Compound, Symmetry, Case, Method, net magnetic moment μ [μB per atom]
Mn5FeSn2, "Amm2, orthorhombic", -, DFT-PBE, 1.2
TiAl3-type VPd3, -, -, DFT (LDA), 0.0
SbFeO3, "R3m, rhombohedral", "ε = +4.5% along [1-100], all other strain components zero", LAK, 1.0
YMnB3C, "Pbam, orthorhombic", -, DFT-PBE, 0.2
MnNiB2P2, Pm, -, DFT (LDA), 0.3
AgCrS2, "R3m, rhombohedral", -, revTPSS, 0.8
Re2S4Cl5, "P1, triclinic", -, TASK, 0.1
MnWB2, "Amm2, orthorhombic", -, revPBE, 0.5